Simulation summary

La2AsTe (C2/m) / SCAN / computed E_gap: 0.00 eV
CaCu2 (Imma), on the lattice of CaAu2 / HSE06 / computed E_gap: 0.00 eV
Ca2Rh3Al (R-3m) / HSE06 / computed E_gap: 0.00 eV
ScAl4Sb3P2 (P1) / evGW0@r2SCAN / computed E_gap: 1.77 eV
CaLaAuNi (Amm2), lattice fixed to that of CaLaIrNi / r2SCAN+rVV10 / computed E_gap: 0.00 eV
germanium carbide (P-6m2), ε_biax = -3% in the (0001) plane, all other strains zero / HSE06 / computed E_gap: 1.06 eV
AuIn2 (P4/nmm) / HSE06 / computed E_gap: 0.00 eV [expt.: AuIn2 (Fm-3m): band gap 0 eV (a metal, no gap)]
Pb2SnS2Te (P-3m1), at 2 GPa / CAM-B3LYP / computed E_gap: 2.64 eV
Tl3In2Cl2Br3 (Cm), +1.2% equibiaxial strain in (001) / HSE06 / computed E_gap: 2.56 eV
RbMg4Sb3 (R-3m) / HSE06 / computed E_gap: 1.17 eV
YSbO3 (R3m), lattice fixed to that of InSbO3 / WC / computed E_gap: 2.90 eV
K2BaSrSb2 (P-4m2) / HSE06 / computed E_gap: 1.66 eV
Au2TiAl (Fm-3m), lattice fixed to that of Zr2TiAl / HSE06 / computed E_gap: 0.00 eV
zinc-blende cadmium sulphide (F-43m), [001] axis strained by +1%, remaining dimensions unchanged / HSE06 / computed E_gap: 1.86 eV [expt.: unstrained CdS (sphalerite, F-43m): band gap 2.4 eV]
Sr2TaNbO7 (Cm) / B1WC / computed E_gap: 5.65 eV
NaBeP (P63/mmc) / DD-r2SCANH / computed E_gap: 2.49 eV